Calculated properties

[PBEsol] WC-type MoN [P-6m2], +2.4% biaxial strain in the (0001) plane: frequency of the lowest Γ-point optical mode (negative values denote imaginary frequencies) = 463.3 cm-1
[MACE-MPA-0 (machine-learned potential)] MgCuZn2O4 [Cm, monoclinic]: frequency of the lowest Γ-point optical mode (negative values denote imaginary frequencies) = 82.14 cm-1
[r2SCAN] SrC2-II [C2/c]: frequency of the lowest Γ-point optical mode (negative values denote imaginary frequencies) = 62.32 cm-1
[PET-OMat-S (machine-learned potential)] Sn3Ge2C [P3m1]: frequency of the lowest Γ-point optical mode (negative values denote imaginary frequencies) = 27.61 cm-1
[PBEsol] MgHgSeTe [R3m], -4.5% uniaxial strain along [1-100], other dimensions held: frequency of the lowest Γ-point optical mode (negative values denote imaginary frequencies) = 22.91 cm-1
[rVV10] SnZnS2 [Pm, monoclinic]: frequency of the lowest Γ-point optical mode (negative values denote imaginary frequencies) = 47.09 cm-1
[SevenNet-0 (machine-learned potential)] PbSnO2Se [I4mm, tetragonal]: frequency of the lowest Γ-point optical mode (negative values denote imaginary frequencies) = -68.52 cm-1
[SevenNet-0 (machine-learned potential)] CdBe3S2Te2 [Cmm2]: frequency of the lowest Γ-point optical mode (negative values denote imaginary frequencies) = 59.11 cm-1
[PET-MAD-S 1.6 (machine-learned potential)] Ge7S2Se5 [Immm]: frequency of the lowest Γ-point optical mode (negative values denote imaginary frequencies) = -140.6 cm-1
[SevenNet-l3i5+D3(BJ) (machine-learned potential)] O3-NaVO2, -1.5% biaxial strain in the (001) plane (remark: not the ground state): frequency of the lowest Γ-point optical mode (negative values denote imaginary frequencies) = 162.5 cm-1
[PBE+D3(BJ)] Ag4ClI3 [P3m1, trigonal]: frequency of the lowest Γ-point optical mode (negative values denote imaginary frequencies) = 18.14 cm-1
[PET-OMat-S (machine-learned potential)] Al5P4Sb [I-4, tetragonal]: frequency of the lowest Γ-point optical mode (negative values denote imaginary frequencies) = 116.4 cm-1